Compound & System & Method & Remark & Result \\
\hline
C_O-H complex near the a-Al$_{2}$O$_{3}$/a-InGa$_{3}$Zn$_{2}$O$_{8}$ interface & distance from interface 1 into the amorphous InGa$_{3}$Zn$_{2}$O$_{8}$: 5.9 Å & TASK & one site in one model; a metastable level in HSE06; the glass itself may hold the carrier; includes a wider rearrangement of the stack; the same calculation in HSE06 missed its lab check & (+3/+2) charge transition level above the a-InGa$_{3}$Zn$_{2}$O$_{8}$ VBM 2.20 eV \\
interstitial O near the interface of amorphous HfO2 on amorphous InGa3Zn2O8 & 0.1 Å into the amorphous HfO2 from interface 2, bonded to 1 In + 2 O at charge +2, bonded to 2 Ga + 1 In + 1 Zn at charge -2 & r²SCAN & one site in one model; the glass itself may hold the carrier; the defect moves or rebonds away from this site; the same calculation in HSE06 missed its lab check & (0/-2) charge transition level above the a-InGa$_{3}$Zn$_{2}$O$_{8}$ VBM 1.33 eV \\